Simulation summary

Formula & Space group & Functional & Remark & ΔH$_f$ [eV atom⁻¹] \\
\hline
MoRe$_2$Te$_6$ & P$\bar{6}$m2, #187 & DFT (LDA) & - & 0.0 \\
NiMn$_2$PdPt$_2$Ru$_2$ & C2/m, #12 & PET-OMat-S (machine-learned potential) & - & -0.1 \\
AlGeS$_3$ & P$\bar{3}$1m, #162 & PET-OMAD-S+D3(BJ) (machine-learned potential) & - & -0.8 \\
MoTaHf$_2$Ge$_2$ & Pmc2$_1$, #26 & PET-OMat-S (machine-learned potential) & - & -0.6 \\
PdCrTe4 & P2/m & r²SCAN+rVV10 & - & -0.3 \\
FeLiSe$_2$ & R$\bar{3}$m, #166 & DFT-r2SCAN & - & -0.7 \\
TlMgSbBr6 & P-31c & DFT-HSE06 & - & -1.1 \\
HfCdSi$_2$O$_7$ & C2, #5 & DFT-r2SCAN & - & -3.0 \\
CoCsS$_2$ & Immm, #71 & DFT-r2SCAN & - & -0.9 \\
Ti3MoAl2 & Cmmm & DFT-r2SCAN & - & -0.4 \\
Al$_2$Ag$_5$ & C2/c, #15 & PET-OMAD-S (machine-learned potential) & - & -0.1 \\
BiYSr$_2$O$_2$Te$_3$ & Cm, #8 & r²SCAN+rVV10 & doubtful: it includes the strain energy of another functional's geometry & -2.0 \\